Computed values

Q: What does r²SCAN+rVV10 give for Ca5MgSe6 in C2/m?
A: The electron effective mass at 2° from [10−1] is 0.40 m_0 and the electron mass transverse to that direction is 0.42 m_0.

Q: What does r²SCAN+U give for NiO16P4V3 in Pm?
A: The electron effective mass along b is 3.8 m_0, the electron mass parallel to the a-axis is 3.8 m_0 and the electron effective mass m_e* along the c direction is 48 m_0.

Task: estimate the r²SCAN result for Mn5RbS8 in P1.
Answer: electron effective mass at 5° from [011] 0.57 m_0, electron effective mass in a direction tilted 28 degrees from the a axis 2.3 m_0 and electron effective mass at 15° from [1−11] 4.1 m_0

Task: estimate the r²SCAN+rVV10 result for C13H11Cl2CuN3OS in P-1.
Answer: electron effective mass m_e* (2° off the b-axis) 6.0 m_0 and electron effective mass along a direction 14° from the reciprocal axis c* 22 m_0

Task: estimate the r²SCAN+rVV10 result for PtSSe in P3m1.
Answer: in-plane electron effective mass m*_ab 0.30 m_0 and electron effective mass m_e* along the c direction 0.27 m_0

Task: estimate the r²SCAN result for Ra3Rh2H12 in P-3m1.
Answer: in-plane electron effective mass m*_ab 1.3 m_0 and electron effective mass m_e* along the c direction 0.84 m_0

Task: estimate the r²SCAN+rVV10 result for AgBr6V in R-3.
Answer: in-plane electron effective mass m*_ab 0.79 m_0 and electron effective mass m_e* along the c direction 2.4 m_0

Task: estimate the r²SCAN+rVV10 result for C2H6Br3InSe in Pnma.
Answer: electron effective mass m_e* along the c direction 1.4 m_0, electron mass parallel to the a-axis 1.9 m_0 and electron effective mass along b 4.2 m_0

Task: estimate the r²SCAN+rVV10 result for C16H16FNO3 in P2_1.
Answer: electron effective mass in a direction tilted 4 degrees from the a axis 5.6 m_0 and electron effective mass along a direction 4° from the reciprocal axis c* 48 m_0

Task: estimate the r²SCAN+U result for CeTa3O9 in C2/m.
Answer: electron effective mass along b 0.45 m_0, electron mass parallel to the a-axis 0.79 m_0 and conduction-band effective mass normal to the (001) plane 10 m_0

Q: What does r²SCAN+U give for LiMnO7P2 in C2?
A: The electron effective mass along a direction 25° from the reciprocal axis c* is 0.58 m_0 and the electron effective mass along b is 0.78 m_0.

Q: What does r²SCAN give for Na3Th2NpN6 in C2/m?
A: The electron effective mass m_e* along the c direction is 13 m_0.

Task: estimate the r²SCAN+rVV10 result for K2S6Sc2Zr in C2/m.
Answer: electron effective mass along b 0.62 m_0, electron mass parallel to the a-axis 0.63 m_0 and conduction-band effective mass normal to the (001) plane 1.8 m_0

Q: What does r²SCAN+rVV10 give for ScInTe3 in Cmc21?
A: The electron effective mass m_e* along the c direction is 0.22 m_0 and the electron mass parallel to the a-axis is 0.85 m_0.

Task: estimate the r²SCAN+U result for F4FeSn in P-1.
Answer: electron m* at 4° relative to the c axis 0.50 m_0, electron effective mass at 26° from [110] 0.75 m_0 and electron effective mass at 13° from [1−10] 0.79 m_0

Task: estimate the r²SCAN result for F2NaO2Sb in P2_1/c.
Answer: electron m* at 4° relative to the c axis 0.51 m_0, electron effective mass along b 0.54 m_0 and electron effective mass at 4° from the normal to the bc plane 0.86 m_0

Q: What does r²SCAN+rVV10 give for Gd2S2Te in P-3m1?
A: The in-plane electron effective mass m*_ab is 1.6 m_0 and the electron effective mass m_e* along the c direction is 1.6 m_0.

Q: What does r²SCAN give for M-type GdTaO4 in C2/c?
A: The electron m* at 21° relative to the c axis is 1.4 m_0, the electron effective mass at 21° from the normal to the bc plane is 2.5 m_0 and the electron effective mass along b is 2.8 m_0.

Task: estimate the r²SCAN+rVV10 result for AlAs2Rb3 in Ibam.
Answer: electron mass parallel to the a-axis 0.16 m_0, electron effective mass along b 0.21 m_0 and electron effective mass m_e* along the c direction 0.22 m_0

Task: estimate the r²SCAN+rVV10 result for Y2(CO3)2(C2O4)·2H2O in Cmcm.
Answer: electron effective mass m_e* along the c direction 5.1 m_0, electron mass parallel to the a-axis 12 m_0 and electron effective mass along b 45 m_0

Q: What does r²SCAN+U give for Ba2CuF14MgMn2 in P-1?
A: The electron effective mass at 28° from [101] is 12 m_0 and the electron effective mass at 27° from [11−1] is 20 m_0.

Q: What does r²SCAN give for Cs2PbZn in Cmcm?
A: The electron effective mass m_e* along the c direction is 0.19 m_0, the electron effective mass along b is 0.20 m_0 and the electron mass parallel to the a-axis is 0.21 m_0.

Task: estimate the r²SCAN+rVV10 result for LiPbPuCl6 in P-31c.
Answer: in-plane electron effective mass m*_ab 33 m_0 and electron effective mass m_e* along the c direction 43 m_0

Task: estimate the r²SCAN+rVV10 result for C6H2N14O4 in P2_1/c.
Answer: electron effective mass in a direction tilted 2 degrees from the a axis 4.3 m_0, electron effective mass along b 13 m_0 and electron effective mass along a direction 2° from the reciprocal axis c* 21 m_0

Q: What does r²SCAN+rVV10 give for Ca3Cl8Sn in R-3m?
A: The in-plane electron effective mass m*_ab is 1.1 m_0 and the electron effective mass m_e* along the c direction is 32 m_0.

Task: estimate the r²SCAN result for F6KTlZn in P-31c.
Answer: in-plane electron effective mass m*_ab 0.78 m_0 and electron effective mass m_e* along the c direction 1.2 m_0

Q: What does r²SCAN+rVV10 give for Br3LaNY in C2/m?
A: The electron effective mass along b is 1.1 m_0, the electron effective mass in a direction tilted 8 degrees from the a axis is 1.4 m_0 and the electron effective mass along a direction 8° from the reciprocal axis c* is 5.2 m_0.

Task: estimate the r²SCAN+U result for CrFeO8V2 in C2/m.
Answer: electron effective mass in a direction tilted 8 degrees from the a axis 37 m_0 and electron effective mass along b 43 m_0

Q: What does r²SCAN give for Mg3AsN in P4/mbm?
A: The in-plane electron effective mass m*_ab is 0.40 m_0 and the electron effective mass m_e* along the c direction is 0.25 m_0.

Q: What does r²SCAN+rVV10 give for HgI6Nb in C2/m?
A: The electron m* at 13° relative to the c axis is 1.0 m_0 and the electron mass transverse to that direction is 2.3 m_0.

Q: What does r²SCAN give for KTl3F6 in P21/c?
A: The electron effective mass along a direction 2° from the reciprocal axis c* is 1.3 m_0, the electron effective mass along b is 1.6 m_0 and the electron effective mass in a direction tilted 2 degrees from the a axis is 1.9 m_0.

Task: estimate the r²SCAN+rVV10 result for GaK2NaP2 in Ibam.
Answer: electron effective mass m_e* along the c direction 0.55 m_0, electron mass parallel to the a-axis 0.92 m_0 and electron effective mass along b 0.92 m_0